crystal & space group & system & functional & result \\
\hline
B2 MnRh & - & - & PET-OMat-S (machine-learned potential) & shear modulus (Hill average) 85.23 GPa; Young's modulus (Hill average) 213.8 GPa; elastic constant C11 247.6 GPa; elastic constant C12 93.78 GPa; elastic constant C44 91.26 GPa; Poisson's ratio (Hill average) 0.254 \\
monoclinic Pd$_{4}$Al$_{3}$Ga$_{3}$ & Pm & Pm site ordering, fraction of unlike pairs = 61% & PET-OMAD-S (machine-learned potential) & shear modulus (Hill average) 52.73 GPa; Young's modulus (Hill average) 138.7 GPa; energy relative to the P2/c order 4.435 meV/atom; Poisson's ratio (Hill average) 0.315; longitudinal speed of sound in a polycrystal 5.108 km/s; transverse speed of sound in a polycrystal 2.653 km/s \\
hexagonal Hf$_{4}$AuCuC$_{2}$ & P$\bar{6}$m2 & - & MACE-MPA-0 (machine-learned potential) & shear modulus (Hill average) 44.74 GPa; Young's modulus (Hill average) 119.9 GPa; elastic constant C11 222.8 GPa; elastic constant C12 82.89 GPa; elastic constant C13 80.39 GPa; elastic constant C33 192.0 GPa \\
rhombohedral In$_{2}$Ga$_{3}$P$_{4}$Sb & R3m & - & BEEF-vdW & shear modulus (Hill average) 33.37 GPa; Young's modulus (Hill average) 83.94 GPa; elastic constant C11 105.1 GPa; elastic constant C12 37.10 GPa; elastic constant C13 28.57 GPa; elastic constant C33 120.8 GPa \\